First-principles data

- the reaction CH3CH2I* → C2H5* + I* on Ru(0001) precovered with 0.6 cymene per nm², 1.59 nm² cell, cymene: p-cymene: rev-vdW-DF2 (remark: this method missed its lab check on clean surfaces' barriers; any barrier to entering the layer is left out) transition-state level on the energy profile, with the gas-phase reactant as zero -0.92 eV
- *MoO2F2 → *MoO2F + *F on NH*-precovered Mo(110), 10.7 NH* nm⁻², 1.12 nm² of surface per periodic cell: rev-vdW-DF2 (remark: this method missed its lab check on clean surfaces' barriers; the barrier may be too high, as the path starts above the reactants' lowest state; the layer rearranges into a higher form than its reference, and a lower one may exist) transition-state level on the energy profile, with the gas-phase reactant as zero -1.77 eV, ΔEa,app (covered − clean), with gas-phase reference states 1.84 eV
- step HCOOH* → COOH* + H* on hfac-precovered Rh(111) (1.3 hfac/nm²), 1.57 nm² cell, hfac: hexafluoroacetylacetonate: rev-vdW-DF2 (remark: this method missed its lab check on clean surfaces' barriers; any barrier to entering the layer is left out) transition-state level on the energy profile, with the gas-phase reactant as zero -0.42 eV
- the reaction Ir(MeCp)(cod)* → Ir(cod)* + (MeCp)* on Ir(211) precovered with 7.7 O per nm², 1.82 nm² cell, cod: 1,5-cyclooctadiene: r²SCAN+rVV10//rev-vdW-DF2 (remark: the same calculation in rev-vdW-DF2 missed its lab check on clean surfaces' barriers; the top lies below the separated reactants or products) transition-state level on the energy profile, with the gas-phase reactant as zero -2.91 eV
- SiH3N(CH3)2* → SiH2N(CH3)2* + H* step on Si-terminated t-WSi2(112) at a CO precoverage of 9.6 nm⁻², 1.24 nm² of surface per periodic cell: RPBE//rev-vdW-DF2 (remark: the layer has a lower arrangement that the search missed; the barrier may be far too high, as the path may not begin at the reactant's lowest pose; the saddle has no imaginary mode on a rigid slab; the surface itself rearranges; counts from the reactant's rearranged layer; the search may have missed a lower arrangement of the layer; may include a further rebuilding of the surface; the layer is metastable; any barrier to entering the layer is left out) transition-state level on the energy profile, with the gas-phase reactant as zero 0.96 eV
- F loss from TaF5* to give TaF4* and F* on the Al-terminated (110) facet of Al3Ta already carrying 17.9 Ta adatoms per nm², 1.4 nm² of surface per periodic cell: rev-vdW-DF2 (remark: this method missed its lab check on clean surfaces' barriers) transition-state level on the energy profile, with the gas-phase reactant as zero -4.33 eV, ΔEa,app (covered − clean), with gas-phase reference states -2.23 eV
- SiH2Cl2(ads) → SiHCl2(ads) + H(ads) on Me-amd-precovered (3.2 nm⁻²) Co/Si-terminated CoSi(100), 1.56 nm² cell, Me-amd: N,N'-dimethylacetamidinate: optB88-vdW//rev-vdW-DF2 (remark: the same calculation in rev-vdW-DF2 missed its lab check on clean surfaces' barriers; the layer has a lower arrangement that the search missed; any barrier to entering the layer is left out; only an estimate, as no saddle converged) transition-state level on the energy profile, with the gas-phase reactant as zero -0.48 eV
- the reaction AlH(CH3)2* → Al(CH3)2* + H* on Al/Ir-terminated IrAl(110) precovered with 7.8 Cl per nm², 1.02 nm² cell: r²SCAN+rVV10//rev-vdW-DF2 (remark: the same calculation in rev-vdW-DF2 missed its lab check on clean surfaces' barriers; the saddle has no imaginary mode on a rigid slab; the layer rearranges into a higher form than its reference, and a lower one may exist; any barrier to entering the layer is left out; the saddle is mainly another motion than the bond's breaking; the top lies below the separated reactants or products) transition-state level on the energy profile, with the gas-phase reactant as zero -2.11 eV
- the reaction Si3H8* → SiH3SiH2SiH2* + H* on Si-terminated C54-TiSi2(111) precovered with 1.7 C6H6 per nm², 1.82 nm² cell: rev-vdW-DF2 (remark: this method missed its lab check on clean surfaces' barriers; the saddle is mainly another motion than the bond's breaking) transition-state level on the energy profile, with the gas-phase reactant as zero -0.97 eV
- SiHCl3* scission to SiHCl2* + Cl* on Si-terminated NiSi2 (111) precovered by 8.7 Cl nm⁻², 1.15 nm² of surface per periodic cell: RPBE//rev-vdW-DF2 (remark: the barrier may be too high, as the path starts above the reactants' lowest state; the surface itself rearranges; the layer rearranges into a higher form than its reference, and a lower one may exist) transition-state level on the energy profile, with the gas-phase reactant as zero 4.55 eV
- reaction IrCl(CO)3* → IrCl(CO)2* + CO* on Si-terminated IrSi(011) (axes b < a < c) precovered with 3.8 N(CH3)2 per nm², 1.57 nm² of surface per periodic cell: r²SCAN+rVV10//rev-vdW-DF2 (remark: the same calculation in rev-vdW-DF2 missed its lab check on clean surfaces' barriers; the saddle has no imaginary mode on a rigid slab; any barrier to entering the layer is left out; the top lies below the separated reactants or products) transition-state level on the energy profile, with the gas-phase reactant as zero -2.89 eV
- the reaction Pt(CH3)3(Cp)* → Pt(CH3)3* + (Cp)* on Si-terminated PtSi(011) (axes b < a < c) precovered with 2.5 H per nm², 1.58 nm² cell: optB88-vdW//rev-vdW-DF2 (remark: the same calculation in rev-vdW-DF2 missed its lab check on clean surfaces' barriers; the path may rise further; any barrier to entering the layer is left out; only an estimate, as no saddle converged) transition-state level on the energy profile, with the gas-phase reactant as zero -0.58 eV